r²SCAN predicts that an atomically thin sheet of monoclinic Al2Se5 (C2/m, #12) (2 layers) has an electron effective mass of 0.29 m₀.
optB86b-vdW gives a neutral indium monovacancy (V_{In}) (next to 4 P) in trigonal In2Al6P5As3 (P3m1, #156) (64-atom cell) (remark: doubtful: the moment doesn't fit the electron count, so bands are partly filled on this k-mesh) a total magnetic moment per cell of 0.778 Bohr magnetons and a largest on-site spin moment of 0.232 Bohr magnetons.
HSE06 gives the (11-20) surface of Li4SrBi2 (R-3m) (7.2 Å film) a calculated direct band gap of 0.894 eV.
PBEsol gives rhombohedral ordered Ba0.5Sr0.5F (R-3m, #166) a lowest Γ-point phonon frequency excluding acoustic modes (imaginary reported as negative) of 72.10 1/cm.
r²SCAN predicts that a bismuth-on-calcium substitution (Bi_{Ca}) in trigonal CaMnF6 (P312, #149) (1 in 6) has a calculated width of the largest electronic gap close to E_F of 2.905 eV and a calculated energy separation between the highest filled and lowest empty states of 0.000 eV.
r²SCAN predicts that a (11-20)-oriented surface of hexagonal Mg4IrPdIn2 (P-6m2, #187) (4.6 Å film) has an average DOS within approximately ±0.2 eV of the Fermi level of 0.457 states/eV per atom.
r²SCAN-L predicts that neutral fluorine in an interstitial position (F_{i}) in trigonal MnPbTeO6 (P312, #149) (27-atom cell) (remark: not the ground state) has a total magnetic moment per cell of 8 Bohr magnetons and a largest on-site spin moment of 2.621 Bohr magnetons.
r²SCANh predicts that triclinic ScGa11Ge6O30 (P1, #1) (remark: doubtful: it includes the strain energy of another functional's geometry) has a mixing enthalpy with respect to C2/c Sc2GeO5 and C2/c Ga2GeO5 of 8.077 meV per atom.
LDA gives a neutral copper monovacancy (V_{Cu}) in orthorhombic Rh3CuAl4 (Pmmm, #47) (32-atom cell, from the pure elements) (remark: doubtful: it includes the strain energy of another functional's geometry) a formation energy E_f of 0.5 eV.
r²SCAN gives a platinum-on-palladium substitution (Pt_{Pd}) in tetragonal Ca3PdAg2 (P4/mmm, #123) (1 in 4) an average DOS within approximately ±0.4 eV of the Fermi level of 0.538 states/eV per atom.
PBEsol gives tetragonal Zr2NbSi2 (P4/mbm, #127) an average DOS within approximately ±0.2 eV of the Fermi level of 0.424 states/eV per atom, a modulus of rigidity (Hill average) of 111.2 GPa, a modulus of elasticity (Hill average) of 271.6 GPa, an elastic constant C11 of 322.0 GPa, an elastic constant C12 of 89.37 GPa and an elastic constant C13 of 101.5 GPa.
r²SCAN gives Ta substituting for In in wurtzite InN (P63mc) (1 in 18) an energy of substitution of -1.8 eV.
mBEEF gives a sulfur-on-fluorine substitution (S_{F}) in cubic Rb2TiF6 (1 in 24) a total magnetic moment per cell of 1 Bohr magnetons.
HSE12 predicts that a (11-20)-oriented surface of trigonal SrZnBiH (P3m1, #156) (13.5 Å film) has a calculated energy band gap of 2.0 eV.
PBEsol gives a neutral titanium monovacancy (V_{Ti}) in cubic TiPdZn2 (F-43m, #216) (32-atom cell) an average DOS within approximately ±0.4 eV of the Fermi level of 0.575 states/eV per atom.
r²SCAN predicts that the (001) surface of Pb5S4Se (I4/m) (11.9 Å film) has an EA of 2.9 eV.
HSE06 predicts that a (110)-oriented surface of tetragonal MnCo3Al4 (P4/mmm, #123) (4.0 Å film) has an average DOS within approximately ±0.2 eV of the Fermi level of 0.180 states/eV per atom and a largest on-site spin moment of 3.994 Bohr magnetons.
PBEsol predicts that a (010)-oriented surface of orthorhombic Ag2PdO2 (Immm, #71) (4.5 Å film) has a vacuum work function of 5.2 eV.
PBEsol gives neutral oxygen in an interstitial position (O_{i}) in orthorhombic TiMo3S8 (Pmm2, #25) (24-atom cell) an average DOS within approximately ±0.4 eV of the Fermi level of 0.240 states/eV per atom.
PBEsol predicts that an aluminum-on-boron substitution (Al_{B}) in tetragonal Sc2Rh4Cu2B (I4/mmm, #139) (1 in 4) has an energy of substitution of 1.9 eV.
HSE06 gives hexagonal MgZr6Sn (P-6m2, #187) a ΔE_f of -0.2 eV atom⁻¹.
r²SCAN+SOC gives the (001) surface of BaIrP (Cmce) (7.7 Å film) a calculated direct band gap of 0.205 eV.
MS-PBEl gives a neutral Pt-on-Al antisite in Zr3PtCu2Al3 (P31m) (27-atom cell) an average DOS within approximately ±0.4 eV of the Fermi level of 0.642 states/eV per atom.
r²SCAN gives tetragonal Au3Ag (I4/mmm, #139) an average volume per atom of 17 Å³ per atom.
r²SCAN gives a (110)-oriented surface of tetragonal MgGa2 (I4/mmm, #139) (4.3 Å film) a calculated energy band gap of 0.0 eV.
PET-MAD-S 1.6+D3(BJ) (machine-learned potential) gives monoclinic Te2PtS6 (C2/m, #12) an average volume per atom of 23 Å³ per atom.
HSE06 gives a gold-on-cobalt substitution (Au_{Co}) (site 1 of 2) in monoclinic MgCo6Zn6 (C2/m, #12) (1 in 12) (remark: doubtful: it includes the strain energy of another functional's geometry) an energy of substitution of -0.1 eV.
PBEsol predicts that a neutral oxygen monovacancy (V_{O}) (site 3 of 5) in orthorhombic BaUSi2O8 (Cmcm, #63) (24-atom cell) has a total magnetic moment per cell of 2 Bohr magnetons.
r²SCAN+rVV10 gives a sheet of Ge4SSe3 (Cmc21) (1 layer) (remark: doubtful: it relaxed to a cell whose proportions differ from the given one's by over 8%) an EA of 3.4 eV.
r²SCAN predicts that a zirconium-on-hafnium substitution (Zr_{Hf}) in tetragonal HfCoAl2 (P4/mmm, #123) (1 in 8) (remark: doubtful) has a spin polarisation near the Fermi level of -14.70 % and a total magnetic moment per cell of 6.664 Bohr magnetons.
r²SCAN predicts that a neutral germanium monovacancy (V_{Ge}) in orthorhombic KGeH3 (Pmn21, #31) (40-atom cell, from the pure elements) (remark: doubtful: it includes the strain energy of another functional's geometry) has a formation energy E_f of 1.1 eV.
SG4 predicts that tetragonal Ba2Sr2SO3 (I4/mmm, #139) has an electron effective mass of 0.47 m₀.